DFT results

Formula & Symmetry & System & Functional & Remark & ¹⁷O A_iso [MHz] & Anisotropic part b of the ¹⁷O hyperfine interaction (A∥ = a_iso + 2b) [MHz] & ¹⁷O quadrupole coupling constant [MHz] & Voronoi spin population of the atom [electrons] \\
\hline
monoclinic HfO2 & P21/c & Sr on Hf's site next to interstitial Cu, charge +2, spin 1/2, about C1 symmetry, nucleus: O with 1 O at 2.09 Å and 4 Hf at 2.15 to 2.45 Å, 2.09 Å from the atom with the most spin & PBEsol on HSE06 geometries & - & -53.6 & -59.7 & -5.22 & 0.374 \\
corundum (Al₂O₃) & - & vacancy–C complex (V_Al–C_Al), charge +2, spin 2, about C1 symmetry, nucleus: O with 4 Al at 1.87 to 1.99 Å, 9.97 Å from the atom with the most spin & DD-PBE0 on HSE06 geometries & the ground state is unsure & -7.26 & -5.38 & 3.14 & 0.120 \\